DFT results

DFT-r2SCAN gives Mg4Ti7VO16 (R-3m) a volume of 11 Å^3/atom.
DFT-r2SCAN gives hexagonal In₄Ga₃Al₃O₁₂N₂ (P6̄m2) a volume of 11 Å^3/atom.
DFT-r2SCAN predicts that trigonal intermetallic Ba₂Ni₂Cu (P3̄m1) has a volume of 28 Å^3/atom.
DFT-HSE06 gives K3Na2LiAsP17 (P1) a volume of 26 Å^3/atom.
DFT-r2SCAN predicts that Ti3O2N2 (Cmmm) has a volume of 10 Å^3/atom.
DFT-r2SCAN predicts that Mg2HfAlB8 (P6/mmm) has a volume of 9 Å^3/atom.
r²SCAN+rVV10 predicts that cubic potassium trithioantimonate(III) (K₃SbS₃) (P2₁3) has a volume of 30 Å^3/atom.
r²SCAN+rVV10 predicts that rhombohedral intermetallic In₄Sn (R3̄m) has a volume of 26 Å^3/atom.
DFT-r2SCAN predicts that tetragonal Be₃Hf₂O₇ (beryllium hafnium oxide) (P4̄2₁m) has a volume of 9 Å^3/atom.
r²SCAN+U predicts that rhombohedral LaNpO₄ (lanthanum neptunium oxide) (R3̄m) has a volume of 14 Å^3/atom.
DFT-r2SCAN gives BaIrAl4Si2 (P4/mmm) a volume of 19 Å^3/atom.
r²SCAN+rVV10 gives hexagonal NaNbTe₂ (sodium niobium telluride) (P6₃/mmc) a volume of 25 Å^3/atom.